First-principles data

the RPA on formation and cohesion (on r2SCAN's orbitals) run on SrBe4O5 [C2] finished: random-phase-approximation (RPA) formation energy = -3.04 eV per atom, E_coh (RPA) = 5.69 eV per atom
the RPA on formation and cohesion (on r2SCAN's orbitals) run on tantalum digermanide [P6₂22] finished: random-phase-approximation (RPA) formation energy = -0.24 eV per atom, E_coh (RPA) = 5.51 eV per atom
the RPA on formation and cohesion (on r2SCAN's orbitals) run on Ni2GaAl [Fm-3m] finished: random-phase-approximation (RPA) formation energy = -0.48 eV per atom, E_coh (RPA) = 4.10 eV per atom
the RPA on formation and cohesion (on r2SCAN's orbitals) run on PdRe₃Ta₄ [P4/mmm] finished: random-phase-approximation (RPA) formation energy = -0.34 eV per atom, E_coh (RPA) = 7.77 eV per atom
the RPA on formation and cohesion (on r2SCAN's orbitals) run on P2O5 [Fdd2] finished: random-phase-approximation (RPA) formation energy = -2.08 eV per atom, E_coh (RPA) = 4.79 eV per atom; vs experiment: formation enthalpy -3096 kJ/mol for P4O10, or -2.292 eV/atom (orthorhombic, 298 K); P4O10 (phase not stated): cohesive energy 6734.3 kJ/mol (298 K)
the RPA on formation and cohesion (on r2SCAN's orbitals) run on zinc-blende germanium carbide [F4̄3m] finished: random-phase-approximation (RPA) formation energy = 0.25 eV per atom, E_coh (RPA) = 5.23 eV per atom
the RPA on formation and cohesion (on r2SCAN's orbitals) run on WTaCsN₄ [R3̄m] finished: random-phase-approximation (RPA) formation energy = -0.61 eV per atom
the RPA on formation and cohesion (on r2SCAN's orbitals) run on CdMgCa₂As₂Te [R3m] finished: random-phase-approximation (RPA) formation energy = -1.17 eV per atom, E_coh (RPA) = 3.08 eV per atom
the RPA on formation and cohesion (on r2SCAN's orbitals) run on W₃TiC₄ [R3m] (remark: from hcp Ti) finished: random-phase-approximation (RPA) formation energy = -0.38 eV per atom
the RPA on formation and cohesion (on r2SCAN's orbitals) run on Nb₃N₅ [Cmcm] finished: random-phase-approximation (RPA) formation energy = -0.82 eV per atom, E_coh (RPA) = 6.41 eV per atom
the RPA on formation and cohesion (on r2SCAN's orbitals) run on NiTiScSi₂ [Pmmn] (remark: from hcp Ti) finished: random-phase-approximation (RPA) formation energy = -0.70 eV per atom
the RPA on formation and cohesion (on r2SCAN's orbitals) run on Nb₄AlN₅ [P6₃/mmc] finished: random-phase-approximation (RPA) formation energy = -1.28 eV per atom, E_coh (RPA) = 6.77 eV per atom
the RPA on formation and cohesion (on r2SCAN's orbitals) run on ThY₃N₄ [Pm3̄m] finished: random-phase-approximation (RPA) formation energy = -1.79 eV per atom
the RPA on formation and cohesion (on r2SCAN's orbitals) run on HfMgAs₂ [I4₁/amd] (remark: from grey As) finished: random-phase-approximation (RPA) formation energy = -0.82 eV per atom
the RPA on formation and cohesion (on r2SCAN's orbitals) run on hcp metallic rhodium finished: random-phase-approximation (RPA) formation energy = 0.03 eV per atom, E_coh (RPA) = 5.62 eV per atom; vs experiment: Rh (Fm-3m): cohesive energy 5.752 eV per atom
the RPA on formation and cohesion (on r2SCAN's orbitals) run on PtBaSi [P2₁3] finished: random-phase-approximation (RPA) formation energy = -0.97 eV per atom, E_coh (RPA) = 4.91 eV per atom